First-principles data

Na2Cd3(P2O7)2 (P-1) | HSE06 hybrid DFT | high-frequency relative permittivity: 2.74 | real part of the refractive index: 1.65 | birefringence δ: 0.030 | sub-bandgap reflectance: 0.061 | electronic dipole polarizability: 24.7 Å³ per formula unit
Cu2MgSiSe2S2 (C2) | HSE06 hybrid DFT | high-frequency relative permittivity: 5.94 | real part of the refractive index: 2.44 | birefringence δ: 0.088 | sub-bandgap reflectance: 0.175 | electronic dipole polarizability: 24.0 Å³ per formula unit
Cu3PS4 (I-42m) | r2SCAN meta-GGA | high-frequency relative permittivity: 9.10 | phonon contribution to the static permittivity: 1.61 | real part of the refractive index: 3.02 | birefringence δ: 0.042 | sub-bandgap reflectance: 0.252 | electronic dipole polarizability: 23.9 Å³ per formula unit
Mn3V2O8 (Cmce) | r²SCAN+U and HSE06 | high-frequency relative permittivity: 4.64 | phonon contribution to the static permittivity: 7.40 | real part of the refractive index: 2.15 | birefringence δ: 0.043 | sub-bandgap reflectance: 0.134 | electronic dipole polarizability: 20.2 Å³ per formula unit
CsGaCl<sub>4</sub> (caesium tetrachlorogallate) (#62) | r²SCAN and r²SCAN+rVV10 | high-frequency relative permittivity: 2.58 | real part of the refractive index: 1.61 | birefringence δ: 0.008 | sub-bandgap reflectance: 0.054 | electronic dipole polarizability: 15.5 Å³ per formula unit | highest polar longitudinal optical phonon frequency: 405 cm^-1
CsAg(NO<sub>3</sub>)<sub>2</sub> (#12) | HSE06 hybrid DFT | high-frequency relative permittivity: 2.49 | real part of the refractive index: 1.58 | birefringence δ: 0.117 | sub-bandgap reflectance: 0.050 | electronic dipole polarizability: 12.5 Å³ per formula unit
Be<sub>2</sub>SeS (#122) | r2SCAN meta-GGA | high-frequency relative permittivity: 5.29 | phonon contribution to the static permittivity: 2.03 | real part of the refractive index: 2.30 | birefringence δ: 0.001 | sub-bandgap reflectance: 0.155 | electronic dipole polarizability: 8.85 Å³ per formula unit
Ca<sub>3</sub>UO<sub>6</sub> (tricalcium uranate) (#14) | HSE06 hybrid DFT | high-frequency relative permittivity: 3.63 | real part of the refractive index: 1.91 | birefringence δ: 0.033 | sub-bandgap reflectance: 0.097 | electronic dipole polarizability: 15.8 Å³ per formula unit
K<sub>2</sub>ZnGe<sub>2</sub>O<sub>6</sub> (#20) | r2SCAN meta-GGA | high-frequency relative permittivity: 2.81 | phonon contribution to the static permittivity: 6.60 | real part of the refractive index: 1.68 | birefringence δ: 0.032 | sub-bandgap reflectance: 0.064 | electronic dipole polarizability: 15.2 Å³ per formula unit
KCuTe (P63/mmc) | r²SCAN and r²SCAN+rVV10 | high-frequency relative permittivity: 6.53 | phonon contribution to the static permittivity: 2.12 | real part of the refractive index: 2.56 | birefringence δ: 0.806 | sub-bandgap reflectance: 0.191 | electronic dipole polarizability: 13.0 Å³ per formula unit
Y<sub>2</sub>SiO<sub>4</sub>S (#57) | HSE06 hybrid DFT | high-frequency relative permittivity: 4.10 | real part of the refractive index: 2.03 | birefringence δ: 0.035 | sub-bandgap reflectance: 0.115 | electronic dipole polarizability: 13.6 Å³ per formula unit
barium titanium sulfide Ba<sub>3</sub>TiS<sub>5</sub> (#140) | r²SCAN and r²SCAN+rVV10 | high-frequency relative permittivity: 5.51 | phonon contribution to the static permittivity: 11.0 | real part of the refractive index: 2.35 | birefringence δ: 0.065 | sub-bandgap reflectance: 0.162 | electronic dipole polarizability: 35.3 Å³ per formula unit
FeGaSbO6 (C2/c) | HSE06 hybrid DFT | high-frequency relative permittivity: 7.26 | real part of the refractive index: 2.70 | birefringence δ: 1.495 | sub-bandgap reflectance: 0.210 | electronic dipole polarizability: 15.6 Å³ per formula unit
cesium potassium cobalt oxide CsK<sub>2</sub>CoO<sub>2</sub> (#139) | HSE06 hybrid DFT | high-frequency relative permittivity: 3.56 | real part of the refractive index: 1.89 | birefringence δ: 0.167 | sub-bandgap reflectance: 0.094 | electronic dipole polarizability: 14.8 Å³ per formula unit
CuInMo2O8 (C2/c) | HSE06 hybrid DFT | high-frequency relative permittivity: 7.17 | real part of the refractive index: 2.68 | birefringence δ: 0.470 | sub-bandgap reflectance: 0.208 | electronic dipole polarizability: 22.0 Å³ per formula unit
V<sub>2</sub>O<sub>5</sub> (divanadium pentoxide) (#9) | r2SCAN meta-GGA | high-frequency relative permittivity: 5.20 | phonon contribution to the static permittivity: 19.8 | real part of the refractive index: 2.28 | birefringence δ: 0.436 | sub-bandgap reflectance: 0.152 | electronic dipole polarizability: 13.1 Å³ per formula unit; vs measured: V2O5 (Pmmn): electronic permittivity = 4, refractive index = 2.42
Sm<sub>3</sub>WO<sub>6</sub>(BO<sub>3</sub>) (#173) | r2SCAN meta-GGA | high-frequency relative permittivity: 4.15 | phonon contribution to the static permittivity: 10.4 | real part of the refractive index: 2.04 | birefringence δ: 0.023 | sub-bandgap reflectance: 0.117 | electronic dipole polarizability: 21.4 Å³ per formula unit
Zr<sub>2</sub>Se<sub>3</sub>S (#31) | r²SCAN and r²SCAN+rVV10 | high-frequency relative permittivity: 9.65 | phonon contribution to the static permittivity: 25.6 | real part of the refractive index: 3.11 | birefringence δ: 1.097 | sub-bandgap reflectance: 0.263 | electronic dipole polarizability: 27.0 Å³ per formula unit
Sr2YCu2CoO7 (Ima2) | r²SCAN+U and HSE06 | high-frequency relative permittivity: 4.50 | phonon contribution to the static permittivity: 10.6 | real part of the refractive index: 2.12 | birefringence δ: 0.042 | sub-bandgap reflectance: 0.129 | electronic dipole polarizability: 21.5 Å³ per formula unit
strontium gadolinium copper selenide SrGdCuSe<sub>3</sub> (#62) | HSE06 hybrid DFT | high-frequency relative permittivity: 6.44 | real part of the refractive index: 2.54 | birefringence δ: 0.155 | sub-bandgap reflectance: 0.189 | electronic dipole polarizability: 22.6 Å³ per formula unit
barium tungsten oxide Ba<sub>2</sub>WO<sub>5</sub> (#62) | HSE06 hybrid DFT | high-frequency relative permittivity: 3.98 | real part of the refractive index: 2.00 | birefringence δ: 0.072 | sub-bandgap reflectance: 0.110 | electronic dipole polarizability: 14.6 Å³ per formula unit
ilmenite-type calcium metastannate | r2SCAN meta-GGA | high-frequency relative permittivity: 3.58 | phonon contribution to the static permittivity: 6.56 | real part of the refractive index: 1.89 | birefringence δ: 0.084 | sub-bandgap reflectance: 0.095 | electronic dipole polarizability: 7.38 Å³ per formula unit
barium hafnium selenide Ba<sub>2</sub>HfSe<sub>4</sub> (#139) | HSE06 hybrid DFT | high-frequency relative permittivity: 6.81 | real part of the refractive index: 2.61 | birefringence δ: 0.148 | sub-bandgap reflectance: 0.199 | electronic dipole polarizability: 33.9 Å³ per formula unit
barium copper iridium oxide Ba<sub>2</sub>CuIrO<sub>6</sub> (#87) | r²SCAN and HSE06 | high-frequency relative permittivity: 6.05 | phonon contribution to the static permittivity: 19.1 | real part of the refractive index: 2.46 | birefringence δ: 0.219 | sub-bandgap reflectance: 0.178 | electronic dipole polarizability: 19.9 Å³ per formula unit